{"formula": "HF-aided reaction of SiF3-N(SiH3)2 (SiN cluster model) with liquid water to break the Si-N bond", "case": "associative alternative to the lowest reaction path identified, at 1 M etchant with 3 more explicit waters", "xc": "PBE0-D3(BJ)/SMD//B3LYP-D4", "remark": "this method missed its lab check; a structure keeps a stray imaginary mode; ωB97M-V's Si-N barriers are far below those from measured etch rates", "Gibbs energy barrier at 25 °C (largest rise from the reactants or any minimum reached first) [kJ/mol]": 67.0}
{"formula": "aqueous Si–O hydrolysis (cluster: Si(OSiH3)3-OSiH3, model for: SiO2, reagent: H2O, assisting species: H3PO4)", "case": "associative alternative to the lowest reaction path identified, at 1 M etchant with 3 more explicit waters", "xc": "ωB97M-V/SMD//B3LYP-D4", "remark": "this method missed its lab check", "Gibbs energy barrier at 25 °C (largest rise from the reactants or any minimum reached first) [kJ/mol]": 99.4}
{"formula": "aqueous oxidation of the Si-H bond of Si-H at a corner of a ten-atom cage cut from silicon and capped with H, as on a (111) face (a cluster model of silicon) by HO2⁻", "case": "3 additional explicit water molecules, 1 M etchant, stepwise oxidation", "xc": "ωB97M-V/C-PCM//B3LYP-D4", "remark": "this method missed its lab check; probably too high, as this functional overestimates saddles with a long O-O bond", "Gibbs energy barrier at 25 °C (largest rise from the reactants or any minimum reached first) [kJ/mol]": 85.1, "log10 of the Eyring rate per bond in s⁻¹ (25 °C, 1 mol/L of etchant)": -2.1}
{"formula": "neutral aqueous hydrolysis of Ga(OH)2(H2O)–PH2 (a cluster mimicking GaP) at the Ga–P bond", "case": "3 extra explicit H2O, pure water, hydrolysis reaction", "xc": "r²SCAN-D4/SMD//B3LYP-D4", "remark": "this method missed its lab check; the metal has fewer neighbors than in many solids, so may react far more easily than its film; the metal may hold too few waters; ωB97M-V's barriers on metals are below measured ones", "Gibbs energy barrier at 25 °C (largest rise from the reactants or any minimum reached first) [kJ/mol]": 55.0, "log10 of the Eyring rate per bond in s⁻¹ (25 °C, in pure water)": 3.2}
{"formula": "the aqueous cleavage of the Si-O bond of Si(OSiH3)3-OH (a cluster model of SiO2) by two HF", "case": "3 further explicit waters, etchant at 1 mol/L, its parts already together, associative path", "xc": "ωB97M-V/C-PCM//B3LYP-D4", "remark": "this method missed its lab check", "Gibbs energy barrier at 25 °C (largest rise from the reactants or any minimum reached first) [kJ/mol]": 76.6, "log10 of the Eyring rate per bond in s⁻¹ (25 °C, 1 mol/L of preassociated etchant)": -0.6}
{"formula": "the aqueous cleavage of the In-P bond of In(OH)2(H2O)-PH2 (a cluster model of InP) by HCl", "case": "3 further explicit waters, etchant at 1 mol/L, its parts already together, a path on which the metal first binds the new group", "xc": "r²SCAN-D4/SMD//B3LYP-D4", "remark": "this method missed its lab check; the metal has fewer neighbors than in many solids, so may react far more easily than its film; the metal may hold too few waters; ωB97M-V's barriers on metals are below measured ones", "Gibbs energy barrier at 25 °C (largest rise from the reactants or any minimum reached first) [kJ/mol]": 77.6, "log10 of the Eyring rate per bond in s⁻¹ (25 °C, 1 mol/L of preassociated etchant)": -0.8}
{"formula": "aqueous etch step in which H2O cleaves the Ge-Ge bond of GeH(SiH3)2-GeH3 (cluster model of SiGe)", "case": "direct pathway with no adduct intermediate, in pure water, 3 extra water molecules treated explicitly", "xc": "r²SCAN-D4/SMD//B3LYP-D4", "remark": "this method missed its lab check; ωB97M-V's barriers for Ge and SiGe are far above those from measured etch rates", "Gibbs energy barrier at 25 °C (largest rise from the reactants or any minimum reached first) [kJ/mol]": 181.8, "log10 of the Eyring rate per bond in s⁻¹ (25 °C, in pure water)": -19.1}
{"formula": "NH3-aided reaction of SiF3-N(SiH3)2 (SiN cluster model) with liquid water to break the Si-N bond", "case": "associative attack at 1 molar etchant, with 3 more water molecules included explicitly", "xc": "ωB97M-V/C-PCM//B3LYP-D4", "remark": "this method missed its lab check; ωB97M-V's Si-N barriers are far below those from measured etch rates", "Gibbs energy barrier at 25 °C (largest rise from the reactants or any minimum reached first) [kJ/mol]": 56.2, "log10 of the Eyring rate per bond in s⁻¹ (25 °C, 1 mol/L of etchant)": 2.9}
{"formula": "aqueous cleavage of the Si-N bond of Si(NH2)3-NHSiH3 (a cluster model of silicon nitride) by water (helped by NH4⁺)", "case": "associative attack at 1 molar etchant, with 3 more water molecules included explicitly", "xc": "r²SCAN-D4/SMD//B3LYP-D4", "remark": "this method missed its lab check; probably overstates the barrier, as another protonated group would leave first; ωB97M-V's Si-N barriers are far below those from measured etch rates", "Gibbs energy barrier at 25 °C (largest rise from the reactants or any minimum reached first) [kJ/mol]": 39.1, "log10 of the Eyring rate per bond in s⁻¹ (25 °C, 1 mol/L of etchant)": 5.9}
{"formula": "cleavage of the Ge–Ge bond in Ge(GeH3)(OH)2-GeH3 (Ge cluster model) by HCl in aqueous solution", "case": "alternative to the most favorable pathway found, direct with no intermediate adduct, 3 additional explicit H₂O, 1 M preformed etchant complex", "xc": "r²SCAN-D4/SMD//B3LYP-D4", "remark": "this method missed its lab check; ωB97M-V's barriers for Ge and SiGe are far above those from measured etch rates", "Gibbs energy barrier at 25 °C (largest rise from the reactants or any minimum reached first) [kJ/mol]": 129.5}
{"formula": "oxidation of the Si-H bond in the SiGe cluster model Si(GeH3)2(OH)-H by aqueous peracetic acid", "case": "3 additional explicit water molecules, 1 M etchant, stepwise oxidation", "xc": "LC-ωPBE-D3(BJ)/SMD//B3LYP-D4", "remark": "this method missed its lab check", "Gibbs energy barrier at 25 °C (largest rise from the reactants or any minimum reached first) [kJ/mol]": 117.1, "log10 of the Eyring rate per bond in s⁻¹ (25 °C, 1 mol/L of etchant)": -7.7}
{"formula": "the aqueous cleavage of the Si-Si bond of SiH(OH)2-SiH3 (a cluster model of silicon) by HF", "case": "3 further explicit waters, etchant at 1 mol/L, associative path", "xc": "DLPNO-CCSD(T)/CBS//B3LYP-D4 plus ωB97M-V/SMD solvation", "remark": "this method missed its lab check", "Gibbs energy barrier at 25 °C (largest rise from the reactants or any minimum reached first) [kJ/mol]": 80.1, "log10 of the Eyring rate per bond in s⁻¹ (25 °C, 1 mol/L of etchant)": -1.2}
{"formula": "the aqueous cleavage of the Si-N bond of Si(OH)3-NHSiH3 (a cluster model of silicon nitride) by HF2⁻ with NH4⁺", "case": "3 further explicit waters, etchant at 1 mol/L, its parts already together, associative path", "xc": "LC-ωPBE-D3(BJ)/SMD//B3LYP-D4", "remark": "this method missed its lab check; ωB97M-V's Si-N barriers are far below those from measured etch rates", "Gibbs energy barrier at 25 °C (largest rise from the reactants or any minimum reached first) [kJ/mol]": 54.0, "log10 of the Eyring rate per bond in s⁻¹ (25 °C, 1 mol/L of preassociated etchant)": 3.3}
{"formula": "Si–Si bond rupture on H₂O attack in aqueous medium (silicon represented by the cluster Si(SiH3)2(OH)–SiH3)", "case": "+4 explicit H2O, pure H2O, associative, not the lowest path found", "xc": "r²SCAN-D4/SMD//B3LYP-D4", "remark": "this method missed its lab check", "Gibbs energy barrier at 25 °C (largest rise from the reactants or any minimum reached first) [kJ/mol]": 101.5}
{"formula": "the aqueous cleavage of the Ge-Si bond of GeF3-SiH3 (a cluster model of SiGe) by water", "case": "3 further explicit waters, in pure water, an alternative to the lowest path found, associative path", "xc": "ωB97M-V/C-PCM//B3LYP-D4", "remark": "this method missed its lab check; ωB97M-V's barriers for Ge and SiGe are far above those from measured etch rates", "Gibbs energy barrier at 25 °C (largest rise from the reactants or any minimum reached first) [kJ/mol]": 201.2}
{"formula": "wet-etch step in which aqueous OH⁻ breaks the Si-O bond of SiF2-O in a SiF2O(SiH2O) ring model of strained SiO2", "case": "associative attack at 1 molar etchant, with 3 more water molecules included explicitly", "xc": "ωB97M-V/C-PCM//B3LYP-D4", "remark": "this method missed its lab check; rough, as its top isn't a saddle", "Gibbs energy barrier at 25 °C (largest rise from the reactants or any minimum reached first) [kJ/mol]": 41.0, "log10 of the Eyring rate per bond in s⁻¹ (25 °C, 1 mol/L of etchant)": 5.6}
{"formula": "aqueous cleavage of the Zn-O bond of Zn(OH)(H2O)2-OGa(OH)2(H2O) (a cluster model of an oxide of In, Ga, Zn or Sn, such as IGZO or ITO) by water", "case": "3 extra explicit H2O, pure water, hydrolysis reaction", "xc": "r²SCAN-D4/SMD//B3LYP-D4", "remark": "this method missed its lab check; the metal has fewer neighbors than in many solids, so may react far more easily than its film; the metal may hold too few waters; ωB97M-V's barriers on metals are below measured ones; forms with a further bridge, which can be much lower, were left out", "Gibbs energy barrier at 25 °C (largest rise from the reactants or any minimum reached first) [kJ/mol]": 32.6, "log10 of the Eyring rate per bond in s⁻¹ (25 °C, in pure water)": 7.1}
{"formula": "the aqueous cleavage of the Si-O bond of Si(OH)3-OSi(OH)3 (a cluster model of SiO2) by H2SO4", "case": "3 further explicit waters, etchant at 1 mol/L, its parts already together, associative path", "xc": "r²SCAN-D4/SMD//B3LYP-D4", "remark": "this method missed its lab check", "Gibbs energy barrier at 25 °C (largest rise from the reactants or any minimum reached first) [kJ/mol]": 55.0, "log10 of the Eyring rate per bond in s⁻¹ (25 °C, 1 mol/L of preassociated etchant)": 3.2}
{"formula": "the aqueous cleavage of the Si-C bond of Si(OH)F2-CH3 (a cluster model of a low-k organosilicate) by HF2⁻", "case": "3 further explicit waters, etchant at 1 mol/L, associative path", "xc": "DLPNO-CCSD(T)/CBS//B3LYP-D4 plus ωB97M-V/SMD solvation", "remark": "this method missed its lab check; B3LYP-D4 and ωB97M-V disagree, so the saddle may be misplaced", "Gibbs energy barrier at 25 °C (largest rise from the reactants or any minimum reached first) [kJ/mol]": 128.6, "log10 of the Eyring rate per bond in s⁻¹ (25 °C, 1 mol/L of etchant)": -9.7}
{"formula": "Si nitride Si-N bond cleavage by OH⁻ (Si(NH2)2F-NHSiH3 cluster, aqueous phase)", "case": "1 further explicit water, etchant at 1 mol/L, associative path", "xc": "r²SCAN-D4/SMD//B3LYP-D4", "remark": "this method missed its lab check; with so few waters the separated reactants lie too high, so the etchant seems too reactive; ωB97M-V's Si-N barriers are far below those from measured etch rates", "Gibbs energy barrier at 25 °C (largest rise from the reactants or any minimum reached first) [kJ/mol]": 37.6, "log10 of the Eyring rate per bond in s⁻¹ (25 °C, 1 mol/L of etchant)": 6.2}
{"formula": "F⁻-induced Si–C bond rupture in Si(CH2SiH3)2F-CH2SiH3 (a molecular model of SiC or SiCO) in aqueous media", "case": "associative attack at 1 molar etchant, with 3 more water molecules included explicitly", "xc": "r²SCAN-D4/SMD//B3LYP-D4", "remark": "this method missed its lab check", "Gibbs energy barrier at 25 °C (largest rise from the reactants or any minimum reached first) [kJ/mol]": 150.6, "log10 of the Eyring rate per bond in s⁻¹ (25 °C, 1 mol/L of etchant)": -13.6}
{"formula": "neutral aqueous hydrolysis of Si(CH2SiH3)(OH)2–NHSiH3 (a cluster mimicking SiCN) at the Si–N bond", "case": "direct pathway with no adduct intermediate, in pure water, 3 extra water molecules treated explicitly", "xc": "LC-ωPBE-D3(BJ)/SMD//B3LYP-D4", "remark": "this method missed its lab check; ωB97M-V's Si-N barriers are far below those from measured etch rates", "Gibbs energy barrier at 25 °C (largest rise from the reactants or any minimum reached first) [kJ/mol]": 95.5, "log10 of the Eyring rate per bond in s⁻¹ (25 °C, in pure water)": -3.9}
{"formula": "aqueous cleavage of the In-N bond of [In(OH)3-NH2]⁻ (a cluster model of InN in an alkali) by H2O2 (keeping its O-O bond)", "case": "explicit solvation by 3 further H2O, 1 mol dm⁻³ etchant, mechanism in which the metal first coordinates the new ligand", "xc": "ωB97M-V/C-PCM//B3LYP-D4", "remark": "this method missed its lab check; the metal has fewer neighbors than in many solids, so may react far more easily than its film; the metal may hold too few waters; ωB97M-V's barriers on metals are below measured ones", "Gibbs energy barrier at 25 °C (largest rise from the reactants or any minimum reached first) [kJ/mol]": 35.0, "log10 of the Eyring rate per bond in s⁻¹ (25 °C, 1 mol/L of etchant)": 6.7}
{"formula": "the aqueous cleavage of the Ga-N bond of [Ga(OH)3-NH2]⁻ (a cluster model of GaN in an alkali) by H2O2 (keeping its O-O bond)", "case": "3 further explicit waters, etchant at 1 mol/L, a path on which the metal first binds the new group", "xc": "r²SCAN-D4/SMD//B3LYP-D4", "remark": "this method missed its lab check; the metal has fewer neighbors than in many solids, so may react far more easily than its film; the metal may hold too few waters; ωB97M-V's barriers on metals are below measured ones", "Gibbs energy barrier at 25 °C (largest rise from the reactants or any minimum reached first) [kJ/mol]": 29.7, "log10 of the Eyring rate per bond in s⁻¹ (25 °C, 1 mol/L of etchant)": 7.6}
{"formula": "the aqueous cleavage of the Si-Si bond of SiH3-SiH3 (a cluster model of silicon) by F⁻", "case": "3 further explicit waters, etchant at 1 mol/L, associative path", "xc": "DLPNO-CCSD(T)/CBS//B3LYP-D4 plus ωB97M-V/SMD solvation", "remark": "this method missed its lab check", "Gibbs energy barrier at 25 °C (largest rise from the reactants or any minimum reached first) [kJ/mol]": 98.0, "log10 of the Eyring rate per bond in s⁻¹ (25 °C, 1 mol/L of etchant)": -4.4}
{"formula": "neutral aqueous hydrolysis of Ti(OH)3–OTi(OH)3 (a cluster mimicking TiO2) at the Ti–O bond", "case": "3 extra explicit H2O, pure water, hydrolysis reaction", "xc": "LC-ωPBE-D3(BJ)/SMD//B3LYP-D4", "remark": "this method missed its lab check; the metal has fewer neighbors than in many solids, so may react far more easily than its film; the metal may hold too few waters; ωB97M-V's barriers on metals are below measured ones; forms with a further bridge, which can be much lower, were left out", "Gibbs energy barrier at 25 °C (largest rise from the reactants or any minimum reached first) [kJ/mol]": 46.4, "log10 of the Eyring rate per bond in s⁻¹ (25 °C, in pure water)": 4.7}
{"formula": "aqueous-phase reaction of H2O with Ge(OH)3-GeH3 (Ge cluster model) that breaks the Ge-Ge bond", "case": "3 additional explicit water molecules, pure water, direct pathway without an adduct, not the lowest path found", "xc": "LC-ωPBE-D3(BJ)/SMD//B3LYP-D4", "remark": "this method missed its lab check; ωB97M-V's barriers for Ge and SiGe are far above those from measured etch rates", "Gibbs energy barrier at 25 °C (largest rise from the reactants or any minimum reached first) [kJ/mol]": 168.7}
{"formula": "reaction in which H2O2 in water oxidizes the germanium–silicon bond of the SiGe model cluster Ge(SiH3)(OH)2-SiH3", "case": "6 additional explicit water molecules, 1 M etchant, stepwise oxidation", "xc": "ωB97M-V/C-PCM//B3LYP-D4", "remark": "this method missed its lab check; ωB97M-V's barriers for Ge and SiGe are far above those from measured etch rates", "Gibbs energy barrier at 25 °C (largest rise from the reactants or any minimum reached first) [kJ/mol]": 88.0, "log10 of the Eyring rate per bond in s⁻¹ (25 °C, 1 mol/L of etchant)": -2.6}
{"formula": "solution-phase Ge–H scission by HF (germanium model cluster Ge(GeH3)F2–H, water as solvent)", "case": "associative attack at 1 molar etchant, with 3 more water molecules included explicitly", "xc": "r²SCAN-D4/SMD//B3LYP-D4", "remark": "this method missed its lab check; ωB97M-V's barriers for Ge and SiGe are far above those from measured etch rates", "Gibbs energy barrier at 25 °C (largest rise from the reactants or any minimum reached first) [kJ/mol]": 90.8, "log10 of the Eyring rate per bond in s⁻¹ (25 °C, 1 mol/L of etchant)": -3.1}
{"formula": "Si nitride Si-N bond cleavage by H2PO4⁻ (SiF3-NHSiH3 cluster, aqueous phase)", "case": "associative attack at 1 molar etchant, with 3 more water molecules included explicitly", "xc": "PBE0-D3(BJ)/SMD//B3LYP-D4", "remark": "this method missed its lab check; ωB97M-V's Si-N barriers are far below those from measured etch rates", "Gibbs energy barrier at 25 °C (largest rise from the reactants or any minimum reached first) [kJ/mol]": 37.8, "log10 of the Eyring rate per bond in s⁻¹ (25 °C, 1 mol/L of etchant)": 6.2}
{"formula": "breaking of the Si-Ge bond in a cluster model of SiGe, SiF3-GeH3, on reaction with HF2⁻ in the aqueous phase", "case": "associative attack at 1 molar etchant, with 3 more water molecules included explicitly", "xc": "ωB97M-V/SMD//B3LYP-D4", "remark": "this method missed its lab check; ωB97M-V's barriers for Ge and SiGe are far above those from measured etch rates", "Gibbs energy barrier at 25 °C (largest rise from the reactants or any minimum reached first) [kJ/mol]": 37.2, "log10 of the Eyring rate per bond in s⁻¹ (25 °C, 1 mol/L of etchant)": 6.3, "log10 of the second-order Eyring rate constant per bond in L mol⁻¹ s⁻¹ (25 °C, dilute limit)": 8.6}
{"formula": "breaking of the Ge-O bond in a cluster model of SiGe, GeH2(SiH3)-OH, on reaction with HF2⁻ in the aqueous phase", "case": "associative attack at 1 molar etchant, with 3 more water molecules included explicitly", "xc": "LC-ωPBE-D3(BJ)/SMD//B3LYP-D4", "remark": "this method missed its lab check", "Gibbs energy barrier at 25 °C (largest rise from the reactants or any minimum reached first) [kJ/mol]": 52.5, "log10 of the Eyring rate per bond in s⁻¹ (25 °C, 1 mol/L of etchant)": 3.6}